HSE06 predicts that CsMgVI6 [C2] has a calculated band gap of 1.84 eV.
r2SCAN predicts that tetragonal barium aluminum germanide (BaAl$_2$Ge$_2$) [I4/mmm] has a reflection dip wavelength λ$_{dip}$ of 490 nm and a reflectance at the local minimum of the reflection spectrum of 53 %.
r2SCAN gives half-Heusler MgCuBi a Cu 3d partial density of states at the Fermi level per eV per Cu atom of 0.054, a Bi 6s partial density of states at the Fermi level per eV per Bi atom of 0.015 and a Bi 6p partial density of states at the Fermi level per eV per Bi atom of 0.19.
r²SCAN+rVV10 predicts that tetragonal SrCa2AgN (strontium calcium silver nitride) [P4/mmm, #123] (remark: metallic, and in good metals electrons carry most of the heat) has a bulk modulus divided by modulus of rigidity of 1.81, a v$_l$ of 4.67 km/s, a shear wave velocity of 2.64 km/s, an average speed of sound of 2.93 km/s, a Debye temperature (Θ$_D$) of 301 K and a κ$_{min}$ of 0.66 W m⁻¹ K⁻¹.
r²SCAN+rVV10 gives Sr2(CN2)I2 [C2/m] an average Bader volume of Sr of 19.6 Å³, an average Bader volume of C of 7.0 Å³, an average Bader volume of N of 19.3 Å³ and an average Bader volume of I of 52.7 Å³.
r2SCAN gives tetragonal CrNi$_{15}$Zn$_4$ intermetallic [P4/mmm] an average partial charge on chromium by Bader partitioning of 0.87 e, an average partial charge on nickel by Bader partitioning of -0.14 e and an average partial charge on zinc by Bader partitioning of 0.31 e.
r2SCAN gives orthorhombic LaRuIn intermetallic [Pnma] a lanthanum 5d occupation number per atom of 2.2, an occupied La 5d band center relative to the Fermi level of -2.14 eV, a lanthanum 4f occupation number per atom of 0.2, an occupied La 4f band center relative to the Fermi level of -1.22 eV, a ruthenium 4d occupation number per atom of 7.5 and an occupied Ru 4d band center relative to the Fermi level of -1.54 eV.
r2SCAN gives Y6ZnS5 [C2/m] a second-order elastic constant C$_{44}$ of 72.3 GPa, a second-order elastic constant C$_{55}$ of 71.0 GPa, a second-order elastic constant C$_{66}$ of 54.5 GPa, a second-order elastic constant C$_{15}$ of -22.8 GPa, a second-order elastic constant C$_{25}$ of 23.4 GPa and a second-order elastic constant C$_{35}$ of -0.1 GPa.
r²SCAN+rVV10 predicts that rhombohedral rubidium samarium bismuth selenide (Rb$_4$Sm$_3$BiSe$_8$) [R-3m] (remark: 4f levels left out) has a calculated band gap of 2.48 eV.
r²SCAN+rVV10 predicts that monoclinic ordered BaAs$_{0.5}$P$_{0.5}$ [Cm] has an effective hole mass parallel to b of 0.15 mₑ, a hole eff. mass (22° from c) of 0.41 mₑ and a hole effective mass along a direction 6° from [101] of 1.2 mₑ.
r²SCAN+SOC gives RhPd5Pt4 [C2/m] a magnetocrystalline anisotropy K of 5.02 MJ/m³, a MAE of 4.7 meV per magnetic atom, a magnetocrystalline anisotropy field μ₀H_A of 35 T, a κ (magnetic hardness) of 7.01, a theoretical limit of the magnetic energy product (BH)_max of 26 kJ/m³ and a net spin magnetization of 0.36 T.
r2SCAN predicts that orthorhombic Y$_2$RhIrAl$_4$ intermetallic [Amm2] has a reflection dip wavelength λ$_{dip}$ of 460 nm and a reflectance at the local minimum of the reflection spectrum of 44 %.
r2SCAN predicts that trigonal hafnium silicide (Hf$_{10}$Si$_7$) [P-31m] has a calculated band-gap energy (incl. SOC) of 0.00 eV.
r2SCAN predicts that Ta3V8W [P3m1] has an intraband plasma frequency of 2.96 eV, a root-mean-square Fermi velocity of 3.10 ×10⁵ m/s, a ρ$_{0λ}$ product of 18.3 ×10⁻¹⁶ Ω m², a minimum plasma frequency of 2.01 eV, an ω$_p$,max of 3.33 eV and a product of bulk resistivity and mean free path (ρ$_{0λ}$) along the optimal axis of 14.3 ×10⁻¹⁶ Ω m².
r2SCAN gives tetragonal barium nitride (BaN$_2$) [I4/mmm] a barium 5p occupation number per atom of 5.9, an occupied Ba 5p band center relative to the Fermi level of -13.75 eV, a nitrogen 2p occupation number per atom of 3.6 and an occupied N 2p band center relative to the Fermi level of -5.48 eV.
r2SCAN predicts that cubic NbZn$_7$ intermetallic [Fm-3m] has a shear modulus of elasticity of 35.2 GPa, a Young's modulus of 95.3 GPa, a Poisson's ratio ν of 0.35, a ρ$_{calc}$ of 7.68 g/cm³, a hydrostatic bulk modulus of 107 GPa and an A^U of 4.3.
r²SCAN+U+rVV10 predicts that trigonal lithium thallium manganese bromide (LiTl$_3$Mn$_2$Br$_9$) [P-3m1] has a J$_s$ of 0.25 T and a degree of spin polarisation at the Fermi energy of 100 %.
r2SCAN predicts that Mg2ZrPd [Cmcm] has an average Bader volume of Mg of 7.6 Å³, an average Bader volume of Zr of 22.6 Å³ and an average Bader volume of Pd of 38.1 Å³.
r²SCAN+rVV10 shifted to the HSE06 gap predicts that rhombohedral Ca$_7$SCl$_{12}$ [R-3] has a RI (long-wavelength limit) of 1.68, an electronic dielectric constant of 2.81, an index of refraction at 589 nm of 1.70, a Δn (long-wavelength limit) of 0.008, an optical birefringence at 589 nm of 0.008 and an Abbe number V$_d$ of 41.
r2SCAN gives orthorhombic barium cadmium gallium oxide (BaCdGa$_4$O$_8$) [Imm2] an average volume per atom of 13.7 Å3/atom.
r2SCAN predicts that orthorhombic CaLaZn$_4$ intermetallic [Immm] has a lanthanum 5d occupation number per atom of 3.1, an occupied La 5d band center relative to the Fermi level of -1.82 eV, a lanthanum 4f occupation number per atom of 0.2, an occupied La 4f band center relative to the Fermi level of -1.09 eV, a zinc 3d occupation number per atom of 10 and an occupied Zn 3d band center relative to the Fermi level of -7.27 eV.
r²SCAN+rVV10 gives hexagonal potassium tin arsenide (KSnAs) [P6$_3$mc] an in-plane electron effective mass m*$_{ab}$ of 0.11 mₑ and an electron effective mass along c of 0.17 mₑ.
r2SCAN gives tetragonal Y$_2$Zn$_7$In intermetallic [P-4m2] a real part of the dielectric function at 633 nm of -2.2 and an Im(ε) at 633 nm of 11.
r²SCAN+rVV10 predicts that orthorhombic C$_6$H$_4$F$_3$N [P2$_1$2$_1$2$_1$] has a fluorine 2p occupation number per atom of 5.3 and a fluorine 2p band centre (filled states only, valence band top at zero) of -6.57 eV.